Benzaldehyde adsorbed on bare Ru(0001) (1.01 nm² cell) was studied in transition-state theory on optB88-vdW//r2SCAN+rVV10 (remark: not checked against measurements), where its Arrhenius activation energy E_a,des for desorption of the intact molecule, T = 250 °C equals 3.07 eV, its log10 k_des (k_des in s⁻¹) for desorption of the intact molecule at 150 °C equals -16.9, its log10 k_des (k_des in s⁻¹) for desorption of the intact molecule at 250 °C equals -9.9, its log10 k_des (k_des in s⁻¹) for desorption of the intact molecule at 350 °C equals -5.1 and its log10 k_des (k_des in s⁻¹) for desorption of the intact molecule at 450 °C equals -1.8.
Within transition-state theory on rev-vdW-DF2//r2SCAN+rVV10, MoCl5 adsorbed on a full inhibitor layer of butylamine (bound by BuNH2 → C4H11N*; 1.7 per nm²), less one molecule per cell, on amorphous Si3N4 surface with 4.3 NH2 nm⁻² and 4.3 NH nm⁻² (1.16 nm² supercell) (remark: not checked against measurements; a better pose may have been missed; one patch of a glass that a learned potential made; the slab has a lower form; with estimated vibrations) is found to have an Arrhenius activation energy E_a,des for desorption of the intact molecule, T = 400 °C of 1.70 eV, a log10 k_des (k_des in s⁻¹) for desorption of the intact molecule at 250 °C of 2.7, a log10 k_des (k_des in s⁻¹) for desorption of the intact molecule at 400 °C of 6.4 and a log10 k_des (k_des in s⁻¹) for desorption of the intact molecule at 550 °C of 8.7.
Within transition-state theory on rev-vdW-DF2//r2SCAN+rVV10, MoO2Br2 adsorbed on clean (100) surface of TiN (1.16 nm² supercell) (remark: not checked against measurements) is found to have an Arrhenius activation energy E_a,des for desorption of the intact molecule, T = 250 °C of 4.05 eV, a log10 k_des (k_des in s⁻¹) for desorption of the intact molecule at 150 °C of -29.5, a log10 k_des (k_des in s⁻¹) for desorption of the intact molecule at 250 °C of -20.3, a log10 k_des (k_des in s⁻¹) for desorption of the intact molecule at 350 °C of -14.0 and a log10 k_des (k_des in s⁻¹) for desorption of the intact molecule at 450 °C of -9.5.
Within transition-state theory on optB88-vdW//r2SCAN+rVV10, tetrakis(dimethylamido)hafnium adsorbed on a full inhibitor layer of acetic acid (bound by AcOH + OH* → C2H3O2* + H2O; 0.7 per nm²) on methylated amorphous SiO2 with 2.8 Si-CH3/nm² and 1.4 OH/nm² (model of SiOCH) (1.45 nm² supercell) (remark: not checked against measurements; one patch of a glass that a learned potential made; the slab may have a lower form; with estimated vibrations) is found to have an Arrhenius activation energy E_a,des for desorption of the intact molecule, T = 250 °C of 0.98 eV, a log10 k_des (k_des in s⁻¹) for desorption of the intact molecule at 150 °C of 7.4, a log10 k_des (k_des in s⁻¹) for desorption of the intact molecule at 250 °C of 9.7 and a log10 k_des (k_des in s⁻¹) for desorption of the intact molecule at 350 °C of 11.2.
Within transition-state theory on rev-vdW-DF2//r2SCAN+rVV10, tricarbonyl(cycloheptatriene)molybdenum adsorbed on Cu2O(100) with bridging OH at an areal density of 5.6/nm², standing in for copper's native oxide (1.43 nm² supercell) (remark: not checked against measurements) is found to have an Arrhenius activation energy E_a,des for desorption of the intact molecule, T = 250 °C of 0.65 eV, a log10 k_des (k_des in s⁻¹) for desorption of the intact molecule at 150 °C of 10.2, a log10 k_des (k_des in s⁻¹) for desorption of the intact molecule at 250 °C of 11.7 and a log10 k_des (k_des in s⁻¹) for desorption of the intact molecule at 350 °C of 12.7.
Hexanethiol adsorbed on amorphous HfO2 with 6.7 OH per 100 Å² of surface (1.19 nm² supercell) was studied in transition-state theory on optB88-vdW//r2SCAN+rVV10 (remark: not checked against measurements; one patch of a glass that a learned potential made), where its Arrhenius activation energy E_a,des for desorption of the intact molecule, T = 250 °C equals 1.26 eV, its log10 k_des (k_des in s⁻¹) for desorption of the intact molecule at 150 °C equals 3.1, its log10 k_des (k_des in s⁻¹) for desorption of the intact molecule at 250 °C equals 6.0, its log10 k_des (k_des in s⁻¹) for desorption of the intact molecule at 350 °C equals 7.9 and its log10 k_des (k_des in s⁻¹) for desorption of the intact molecule at 450 °C equals 9.3.
Within transition-state theory on optB88-vdW//r2SCAN+rVV10, (cyclopentadienyl)tris(dimethylamido)hafnium adsorbed on a full inhibitor layer of pyridine (bound by pyridine → C5H4N* + ½ H2; 4.7 per nm²), less one molecule per cell, on bare tungsten(110) (1.48 nm² supercell) (remark: not checked against measurements; with estimated vibrations) is found to have an Arrhenius activation energy E_a,des for desorption of the intact molecule, T = 250 °C of 1.02 eV, a log10 k_des (k_des in s⁻¹) for desorption of the intact molecule at 150 °C of 6.9, a log10 k_des (k_des in s⁻¹) for desorption of the intact molecule at 250 °C of 9.3 and a log10 k_des (k_des in s⁻¹) for desorption of the intact molecule at 350 °C of 10.8.
MoO2Cl2 adsorbed on a full inhibitor layer of CF3C2H4SH (bound by CF3C2H4SH + OH* → C3H4SF3* + H2O; 2.7 per nm²) on amorphous Al2O3 with 7.2 OH per nm² (1.11 nm² cell) was studied in transition-state theory on ωB97M-V//r2SCAN+rVV10 (remark: not checked against measurements; one patch of a glass that a learned potential made; the slab has a lower form; with estimated vibrations), where its Arrhenius activation energy E_a,des for desorption of the intact molecule, T = 400 °C equals 1.20 eV, its log10 k_des (k_des in s⁻¹) for desorption of the intact molecule at 250 °C equals 5.7, its log10 k_des (k_des in s⁻¹) for desorption of the intact molecule at 400 °C equals 8.3 and its log10 k_des (k_des in s⁻¹) for desorption of the intact molecule at 550 °C equals 9.9.
Within transition-state theory on r2SCAN+rVV10, H2O adsorbed on a full inhibitor layer of acetic acid (bound by AcOH → C2H3O* + O* + ½ H2; 3.9 per nm²) on bare Mo(110) (1.54 nm² cell) (remark: this method missed its lab check on layers' densities and losses) is found to have an Arrhenius activation energy E_a,des for desorption of the intact molecule, T = 250 °C of 0.41 eV, a log10 of the frequency factor for molecular desorption in s⁻¹ at 250 °C of 15.0, a log10 k_des (k_des in s⁻¹) for desorption of the intact molecule at 150 °C of 10.2, a log10 k_des (k_des in s⁻¹) for desorption of the intact molecule at 250 °C of 11.1, a log10 k_des (k_des in s⁻¹) for desorption of the intact molecule at 350 °C of 11.7 and a log10 k_des (k_des in s⁻¹) for desorption of the intact molecule at 450 °C of 12.1.
Within transition-state theory on rev-vdW-DF2//r2SCAN+rVV10, tetrakis(dimethylamido)hafnium adsorbed on a full inhibitor layer of 2,2,6,6-tetramethyl-3,5-heptanedione (enol) (bound by Hthd → C11H19O2* + ½ H2; 1.3 per nm²), less one molecule per cell, on bare copper(111) (1.48 nm² supercell) (remark: not checked against measurements; with estimated vibrations) is found to have an Arrhenius activation energy E_a,des for desorption of the intact molecule, T = 250 °C of 1.33 eV, a log10 k_des (k_des in s⁻¹) for desorption of the intact molecule at 150 °C of 6.4, a log10 k_des (k_des in s⁻¹) for desorption of the intact molecule at 250 °C of 9.5 and a log10 k_des (k_des in s⁻¹) for desorption of the intact molecule at 350 °C of 11.5.
Tetrakis(dimethylamido)hafnium adsorbed on a full inhibitor layer of butanethiol (bound by BuSH + OH* → C4H9S* + H2O; 2.7 per nm²) on amorphous TiO2 with 4.1 OH per 100 Å² of surface (1.46 nm² supercell) was studied in transition-state theory on r2SCAN+rVV10 (remark: not checked against measurements; one patch of a glass that a learned potential made; with estimated vibrations), where its Arrhenius activation energy E_a,des for desorption of the intact molecule, T = 250 °C equals 1.84 eV, its log10 of the frequency factor for molecular desorption in s⁻¹ at 250 °C equals 23.0, its log10 k_des (k_des in s⁻¹) for desorption of the intact molecule at 150 °C equals 1.1, its log10 k_des (k_des in s⁻¹) for desorption of the intact molecule at 250 °C equals 5.3 and its log10 k_des (k_des in s⁻¹) for desorption of the intact molecule at 350 °C equals 8.1.